{"formula": "PbC2O4", "sg": "No. 15", "xc": "hybrid DFT (HSE06)", "theoretical E_g [eV]": 4.3}
{"formula": "LaNi2Ga", "sg": "No. 166", "case": "using the LaNi2Si cell parameters", "xc": "DFT (r2SCAN)", "remark": "doubtful: the average over energy may be far from the value at the Fermi level itself, and can even change the other way", "density of electronic states g(E) within roughly 0.2 eV on either side of the Fermi level [states/eV per atom]": 0.698}
{"formula": "ordered Si0.5Sn0.5", "sg": "No. 187", "xc": "DFT (r2SCAN)", "remark": "without LO-TO splitting", "maximum zone-center phonon frequency (no LO-TO splitting) [1/cm]": 442}
{"formula": "Sb2SnSe5", "sg": "No. 1", "case": "-1.6% isotropic strain within the (001) plane", "xc": "rVV10", "atomic volume [Å³/atom]": 33}
{"formula": "Ga2AlPAs2", "sg": "No. 119", "xc": "DFT-PBEsol", "stiffness matrix element C13 [GPa]": 54.48, "stiffness matrix element C33 [GPa]": 117.1, "stiffness matrix element C44 [GPa]": 56.44, "Poisson's ratio (Hill)": 0.252, "H_V (empirical estimate) [GPa]": 6.737, "longitudinal acoustic velocity (polycrystalline average) [km/s]": 5.535}
{"formula": "SrCaS2", "sg": "P4/mmm", "case": "-1.5% biaxial strain in the (001) plane", "xc": "WC", "atomic volume [Å³/atom]": 24}
{"formula": "Mg3BN3", "sg": "No. 176", "case": "at 12 GPa", "xc": "DFT (r2SCAN)", "lowest Γ-point phonon frequency excluding acoustic modes (imaginary reported as negative) [1/cm]": 262.0, "lattice thermal conductivity (κ_xx + κ_yy + κ_zz)/3 at 300 K [W/mK]": 27.78, "300 K lattice thermal conductivity (LTC) transverse to the c axis [W/mK]": 26.65, "phonon thermal conductivity along the c-axis at 300 K [W/mK]": 30.03, "average lattice thermal conductivity of the isotopically pure crystal at 300 K [W/mK]": 29.02}
{"formula": "TiZrSnS6", "sg": "No. 8", "xc": "rVV10", "atomic volume [Å³/atom]": 22}